1. PdYGe2 (Immm): r2SCAN square root of the Fermi-surface average of v_F² 5.42 10⁵ m/s, ωp,max/ωp,min 1.68
2. Au2Ca (P6/mmm): r²SCAN, for the best-conducting or the mean polarisation (remark: above a zero of ε1 at 1.34 eV that is too damped to count) lowest plasmon energy ħω_p (highest-conductivity or averaged polarization) 8.31 eV